Calculated properties

Ta2MnPt9 (space group P4/mmm) (at the lattice parameters of Zr2MnPt9) was studied in BEEF-vdW, where its total magnetic moment per atom equals 0.4 μB/atom.
V2Pt6B (space group Fm-3m) was studied in TPSS, where its total magnetic moment per atom equals 0.6 μB/atom.
Within PBEsol, Ca2CuAgMnO2S2 (space group I-4m2) is found to have a total magnetic moment per atom of 0.4 μB/atom.
Within LDA, LiCoF4 (space group Cmmm) (remark: not the ground state) is found to have a total magnetic moment per atom of 0.0 μB/atom.
CoNi4Ag3 (space group P4mm) was studied in MVS, where its total magnetic moment per atom equals 0.6 μB/atom.
Within optB88-vdW, Mn3GeSn2 (space group P6/mmm) (antiferromagnetic order between adjacent (0001) planes) is found to have a total magnetic moment per atom of 0.0 μB/atom.
Cr3PtN (space group P-4m2) was studied in r2SCAN+SOC, where its total magnetic moment per atom equals 0.0 μB/atom.
W2Ru7Co (space group P3m1) (+2.25% [1-100]/[0001] shear strain) was studied in HSE06 (remark: doubtful: the cells may be in different spin or electronic states, so their differences needn't come from the stated change), where its total magnetic moment per atom equals 0.2 μB/atom.